Computed values

crystal, symmetry, system, theory, remark, energy of formation [eV/atom], expt.
Zr6MoAg, C2/m, -, r2SCAN+SOC, doubtful: it includes the strain energy of another functional's geometry, 0.00, -
Nb5Te, Cmmm, -, DFT-HSE06, doubtful: it includes the strain energy of another functional's geometry, -0.16, -
ordered Zn0.375Cd0.625S, Cm, -, MACE-MPA-0 (machine-learned potential), -, -0.70, -
HfZr2Ti2N5, I4mm, -, DFT-PBEsol, -, -1.86, -
Ca4PdPt3In2, P1, -, DFT-HSE06, -, -0.94, -
Ti6CON, P4_2nm, -, N12, -, -1.31, -
Cs3RbGe2Cl6Br2, Amm2, -, DFT-r2SCAN, -, -1.67, -
LaAuZnAs2, P3m1, -, vdW-DF3-opt1, doubtful: it includes the strain energy of another functional's geometry, -0.67, -
CaYIr, F-43m, -, DFT-PBEsol, -, -0.43, -
TaRhCuGa, F-43m, -, DFT-PBEsol, -, -0.33, -
MnNiSTe, R3m, -, DFT-r2SCAN, doubtful: it includes the strain energy of another functional's geometry, -0.55, -
YRuSb2, P4/nmm, -, SOGGA, doubtful: it includes the strain energy of another functional's geometry, -0.67, -
InSbGeTe4, R3m, "sheet, 1 layer", r2SCAN+rVV10, -, -0.14, -
potassium tetrahydridoborate, P4_2/nmc, -, DFT-r2SCAN, -, -0.45, KBH4 (Fm-3m): formation enthalpy = -227.4 kJ/mol (298 K)
monoclinic lanthanum orthotantalate, P2_1/c, -, SevenNet-0 (machine-learned potential), -, -3.30, -
Sc2CF2, R-3m, -, rev-vdW-DF2, -, -2.60, -
Ni5Ga6, Immm, -, DFT-HSE06, doubtful: it includes the strain energy of another functional's geometry, -0.44, -
Ta2S, P4/nmm, "ultrathin sheet, 1-layer", PET-MAD-S 1.6 (machine-learned potential), doubtful: it includes the strain energy of another functional's geometry, -0.70, -
BaAgAsTe3, P2_1/m, -, DFT-HSE06, -, -0.68, -
V4Ni2P3, Amm2, -, MACE-MPA-0 (machine-learned potential), -, -0.76, -
Ta4FeRh, P4/mcc, -, r2SCAN-L, doubtful: it includes the strain energy of another functional's geometry, -0.18, -
MoWVSnS8, Cm, -, DFT (LDA), doubtful: it includes the strain energy of another functional's geometry, -0.73, -
MnGeCl4, C2/m, "ultrathin sheet, 1-layer", MS0, doubtful: it includes the strain energy of another functional's geometry, -1.05, -
LaScVAsO8, I-4m2, -, DFT-HSE06, -, -2.76, -
Rb8Pt2As3P, Cm, -, DFT-PBEsol, -, -0.33, -
MnFe4Co2, R3m, -, DFT-PBEsol, doubtful, 0.04, -
HfZr2TiN4, P3m1, -, DFT-HSE06, doubtful: it includes the strain energy of another functional's geometry, -1.73, -
Cs2MgI4, I4/mmm, -, r2SCAN+rVV10, -, -1.77, -
Nb2CoIr5, I4/mmm, -, DFT-PBEsol, -, -0.54, -
ordered Ta0.1Nb0.9, P4/mmm, -, DFT-HSE06, doubtful: it includes the strain energy of another functional's geometry, 0.01, -
Cs4IrO4, C2/m, -, DFT-PBEsol, -, -1.22, -
MgYNiCu, F-43m, -, OFR2, doubtful: it includes the strain energy of another functional's geometry, -0.19, -